{"compound": "bare (100)-oriented germanium surface with asymmetric dimers in a primitive (2×2) pattern", "system": "surface Ge atom (bonded to 3 Ge, and to Si of the adsorbate; 0.4 Å below the adsorbate-free surface's top heavy atom) beside the adsorbed product of the step SiH2(NEt2)2 → SiH2(NEt2)* + NEt2*, adsorbate coverage of 0.78 per nm²", "method": "PBEsol ΔSCF on r2SCAN+rVV10 geometries", "remark": "its lab check passed, but had no case like this; a 3p hole stands in for the 3d one; the product may have lower forms", "Ge 3d5/2 binding energy (referenced to the vacuum level of the adsorbate-free surface, calibrated to one measured line) [eV]": 33.57, "ΔBE(Ge 3d5/2) vs. the substrate peak [eV]": -0.25}